DFT results

intermetallic Mg₂ScSn [P4/mmm] by PET-OMat-S (machine-learned potential) → volume 21.9 Å³ per atom